Calculations on C3H6MnN4O4 in Pca21 with r2SCAN+rVV10 yield a layer spacing in the crystal of 4.05 Å and a shortest contact between layers of 1.72 Å. Calculations on a vacant F site (Va_F) in TbSF in P4/nmm with HSE06 (remark: 4f levels left out) yield a transition level above valence band (+1/0) of 2.15 eV and a transition level below conduction band (+1/0) of 0.02 eV. With r²SCAN, we obtain for the F–H complex (F_O–H_i) in cubic diindium trioxide a binding energy (positive if they attract) (F_O(+1) + H_i(+1) → F_O–H_i(+2)) of -0.31 eV. Calculations on a substitutional F impurity at the Se site (F_Se) in ordered MgSe0.8S0.2 in Immm (4j position, fractional coordinates 0.5, 0, 0.3, at the defect's most favourable allowed chemical potentials) with r2SCAN with HSE06 band edges yield a formation energy with Fermi level in mid gap of 0.33 eV. Calculations on the (103) surface of Ruddlesden-Popper SrLa2Al2O7 in I4/mmm (ending in half a plane of Sr over O, from the bulk band edges) with r²SCAN yield an electron affinity of 1.45 eV. With r2SCAN with HSE06 band edges, we obtain for a substitutional Al impurity at the Zn site (Al_Zn) in MgZn2N2 in P-3m1 a transition level above valence band (+1/0) of 1.45 eV and a transition level below conduction band (+1/0) of 0.00 eV. With r2SCAN with HSE06 band edges, we obtain for a substitutional N impurity at the S site (N_S) in copper magnesium tin sulfide in I-42m a transition level above valence band (0/-1) of 0.21 eV and a transition level below conduction band (0/-1) of 1.27 eV. Calculations on a (10-11)-oriented Ba4RhO6 surface in R-3c (half a plane of Ba termination above 2 O, from the bulk band edges) with r²SCAN (remark: The ionisation energy lies outside the usual range, so it may be wrong) yield an electron affinity of 3.74 eV. With r2SCAN with HSE06 band edges, we obtain for the O self-interstitial (O_i) in neodymium(III) iodate in P2_1/c a zero phonon line (hole capture at charge -1) of 2.70 eV and a relaxation energy (hole capture at charge -1) of 2.43 eV. With r2SCAN with HSE06 band edges, we obtain for a vacant Al site (Va_Al) in ZnAlON in Pmc2_1 (remark: further charges may be stable) an emission width at 300 K (hole capture at charge -2) of 0.51 eV. Calculations on GeSb6Te10 in R-3m with r2SCAN+rVV10 yield an energy of formation of -0.12 eV/atom. In the lab, GeSb6Te10 (R-3m) shows a formation enthalpy of -191.51 kJ/mol, or -0.11676 eV/atom (layered tetradymite-like, 298 K, silver-saturated, extrapolated from 455-505 K, EMF of galvanic cells). Calculations on a substitutional Cl impurity at the O site (Cl_O) in La3YO6 in R-3 (at (0.03, 0.21, 0.41), Wyckoff 18f, defect E_form minimized over allowed chemical potentials) with r2SCAN with HSE06 band edges yield a formation energy with Fermi level at valence band top (charge +1) of -2.96 eV, a formation energy with Fermi level at valence band top (charge 0) of 1.81 eV and a formation energy with Fermi level at valence band top (charge -1) of 7.46 eV. Calculations on a vacant Mg site (Va_Mg) in Cu2MgSiSeS3 in Cm with DD-RSH-CAM yield a transition level above valence band (0/-1) of 1.22 eV, a transition level below conduction band (0/-1) of 2.15 eV, a transition level above valence band (-1/-2) of 1.41 eV and a transition level below conduction band (-1/-2) of 1.95 eV. With HSE06, we obtain for Cu vacancy in SrCuSbOSe2 in P21/m a transition level above valence band (0/-1) of 0.06 eV and a transition level below conduction band (0/-1) of 1.81 eV. Calculations on sillenite Bi12GeO20 with r²SCAN yield a calculated band gap of 2.94 eV. Experiment gives it an optical gap of 3.0 eV (absorption edge, approximate). With r2SCAN with HSE06 band edges, we obtain for a Mg interstitial (Mg_i) in germanium-I (remark: further charges may be stable) a transition level above valence band (+2/+1) of 0.76 eV, a transition level below conduction band (+2/+1) of 0.01 eV, a transition level above valence band (+1/0) of 0.76 eV and a transition level below conduction band (+1/0) of 0.00 eV.